First-principles data

RPBE//rev-vdW-DF2 predicts that the Langmuir–Hinshelwood step SiCH₃* + H* → CH₄* + Si* on Si-terminated CoSi₂(111) (remark: not checked against measurements) has a reaction energy for separately adsorbed reactants and products of 0.40 eV.

r2SCAN+rVV10//rev-vdW-DF2 gives *CH₃C(O)CHC(O)CH₂O → *CH₃C(O)CHC(O)CHO + *H over Cu(111) (remark: not checked against measurements) a reaction energy for separately adsorbed reactants and products of 0.28 eV.

optB88-vdW//rev-vdW-DF2 gives *CH₃C(O)CHCCH₂ → *CH₃C(O)CHCCH + *H over Mo(321) (remark: not checked against measurements) a reaction energy for separately adsorbed reactants and products of -0.93 eV.

optB88-vdW//r2SCAN+rVV10 gives the reaction O-H* + HfCp2Cl2 → O-Hf(C5H5)2Cl* + HCl (HfCp2Cl2 = dichlorobis(cyclopentadienyl)hafnium) at a full inhibitor layer of butanethiol (bound by BuSH + OH* → C4H9S* + H2O; 3.3 per nm²), less one molecule per cell, on OH-terminated amorphous HfO₂ (6.7 OH nm⁻²) (A = 1.19 nm² per cell) (remark: not checked against measurements; one patch of a glass that a learned potential made) a reaction energy from the separated reactants to the separated products of -0.35 eV.

RPBE//rev-vdW-DF2 gives *SiH₂F → *SiH₂ + *F over Ir(111) (remark: not checked against measurements) a reaction energy for separately adsorbed reactants and products of 0.99 eV.

rev-vdW-DF2 predicts that SiCl₂CH₃* -> SiClCH₃* + Cl* on IrSi(011) with Si termination, in the b < a < c setting (remark: not checked against measurements) has a reaction energy for separately adsorbed reactants and products of -0.57 eV.

RPBE//rev-vdW-DF2 gives scission of surface-bound CH₂C(CH₂)N into surface-bound CH₂CN and CH₂ on the Ni/Si termination of NiSi(111) (remark: not checked against measurements; the surface itself rearranges) a reaction energy for separately adsorbed reactants and products of 0.40 eV.

r2SCAN+rVV10//rev-vdW-DF2 predicts that the reaction TiCpCl3* + SiCl3* → TiCpCl2* + SiCl4* on Si-terminated C54-TiSi2(111) (remark: this method puts whole depositions too far uphill) has a reaction energy for separately adsorbed reactants and products of 0.32 eV.

r2SCAN+rVV10 predicts that the reaction O-H* + WCl5 → O-WCl4* + HCl (first ligand exchange) on α-cristobalite SiO2(101) with 4.9 single silanols per nm² (1.63 nm² cell) (remark: not checked against measurements) has a reaction energy from separated reactants to separated products of -0.63 eV, a reaction energy ΔE, separated reactants → adsorbed products (before desorption) of -1.20 eV and an energy cost of desorbing the gaseous product from the surface of 0.58 eV.

r2SCAN+rVV10//rev-vdW-DF2 gives the reaction H2* + I* → HI* + H* on Al-terminated θ-CuAl2(001) (remark: not checked against measurements) a reaction energy for separately adsorbed reactants and products of 1.55 eV.

HSE06-D3(BJ)//r2SCAN+rVV10 gives the reaction H* + H* → H2(g) (recombinative desorption) at two top atoms that surface each other across a trough (Ge-H and Ge-H) on H-covered Ge(110) (1.36 nm² cell) (remark: not checked against measurements) a ΔE_rxn (separated products) of 1.74 eV, a surface reaction energy excluding product desorption of 1.69 eV and an energy cost of desorbing the gaseous product from the surface of 0.05 eV.

r2SCAN+rVV10//rev-vdW-DF2 gives the decomposition step of surface-bound cyclic C(CHCH₂)CHCHCHCH to cyclic C(CHCH)CHCHCHCH plus adsorbed H on Ru(0001) (remark: not checked against measurements) a reaction energy for separately adsorbed reactants and products of -0.22 eV.

r2SCAN on r2SCAN+rVV10 geometries gives the reaction Si-CH3 + CH3OH → Si-OCH3 + CH4 of one molecule with one Si-CH3 bond in hydrogenated amorphous SiCN with 39 atomic percent hydrogen (simulated as Si₃₆N₂₂C₂₈H₅₄) (for one 1.87 Å Si–C bond selected for low transition-state energy, attacked Si coordinated by 2 N and 2 C, leaving C by 3 H and 1 Si, at 109°, 110° and 114° to the breaking bond) (remark: the same calculation in r2SCAN+rVV10 missed its lab check on reaction energies; the glass is a bond-switching model) an energy of reaction (referenced to the free gas and pristine glass, with the byproduct desorbed to the gas phase, negative when favorable) of -1.47 eV.

r2SCAN+rVV10//rev-vdW-DF2 gives cleavage of chlorine from surface-bound Al(CH₃)₂Cl, with Al(CH₃)₂ and Cl both staying adsorbed, on RuAl(100) terminated by aluminum (remark: this method puts whole depositions too far uphill) a reaction energy for separately adsorbed reactants and products of 0.68 eV.

optB88-vdW//rev-vdW-DF2 gives cleavage of hydrogen from surface-bound AlH(CH₃)Br, with Al(CH₃)Br and H both staying adsorbed, on Al₃Ti(110) terminated by aluminum (remark: this method puts whole depositions too far uphill) a reaction energy for separately adsorbed reactants and products of 0.04 eV.

optB88-vdW//rev-vdW-DF2 predicts that the reaction CHNH2* → CNH2* + H* on Si-terminated tetragonal WSi2(112) (remark: not checked against measurements; the surface itself rearranges) has a reaction energy for separately adsorbed reactants and products of -0.13 eV.